{"compound": "C4H4BrN2NaO3", "space_group": "C2/c", "method": "r2SCAN+rVV10", "ratio of bulk modulus to shear modulus": 2.14, "longitudinal acoustic velocity [km/s]": 4.09, "shear sound velocity [km/s]": 2.20, "average speed of sound [km/s]": 2.45, "Debye temperature (Θ_D) [K]": 326, "theoretical minimum κ_L [W/(m·K)]": 0.94}
{"compound": "Li3PuSc2Se6", "space_group": "C2/m", "method": "r2SCAN", "calculated energy gap [eV]": 1.0}
{"compound": "BiGaNi5", "space_group": "P4/mmm", "method": "r2SCAN", "⟨q_Bader⟩(Ni) [e]": -0.12, "⟨q_Bader⟩(Ga) [e]": 0.45, "⟨q_Bader⟩(Bi) [e]": 0.17}
{"compound": "CrLiMnO4", "space_group": "Imma", "method": "r2SCAN+U", "44 component of the elastic stiffness tensor in Voigt notation [GPa]": 92.0, "55 component of the elastic stiffness tensor in Voigt notation [GPa]": 98.4, "66 component of the elastic stiffness tensor in Voigt notation [GPa]": 59.2}
{"compound": "CaMg3Ni", "space_group": "Cmmm", "method": "r2SCAN", "density of states at the Fermi level [per eV per atom]": 0.57}
{"compound": "AuCuO2", "space_group": "I4122", "method": "r2SCAN", "volume-normalized absorption cross section of a small nanosphere in water (400–700 nm) [μm²/μm³]": 10, "volume-normalized absorption cross section of a small nanosphere in water (700–1350 nm) [μm²/μm³]": 16}
{"compound": "CrCsO8W2", "space_group": "P-3m1", "method": "HSE06", "maximum magnitude of the atomic-sphere moment μ(Cr) [μ_B]": 2.42}
{"compound": "Au2Ca5In", "space_group": "I4/mcm", "method": "r2SCAN", "real part of the relative permittivity at 633 nm": -8.9, "optical dielectric constant (imaginary part, 633 nm)": 11}